Simulation summary

PtTi$_{3}$N$_{2}$ (P6$_{3}$/mmc)
functional: r2SCAN+DMFT at 600 K with no U on the anions, paramagnetic, from the conductivity under 0.5 eV
plasma energy of the conductivity under 0.5 eV by DMFT: 4.56 eV

Sc$_{2}$Fe$_{3}$Ir (R$\bar{3}$m)
functional: r2SCAN+DMFT at 600 K with a fixed double counting, paramagnetic, from the conductivity under 0.5 eV
plasma energy of the conductivity under 0.5 eV by DMFT: 4.17 eV

hexagonal vanadium disilicide, double counting: fixed, kelvin: 600, wavelength: 633
functional: r2SCAN+DMFT at 600 K with a fixed double counting, paramagnetic, from the conductivity under 0.5 eV
plasma energy of the conductivity under 0.5 eV by DMFT: 3.37 eV

MnCo$_{3}$Ge$_{2}$ (Pmma), double counting: fixed, bands: r2scan, kelvin: 600, wavelength: 5000
functional: r2SCAN+DMFT at 600 K with a fixed double counting, paramagnetic, from the conductivity under 0.5 eV
plasma energy of the conductivity under 0.5 eV by DMFT: 4.00 eV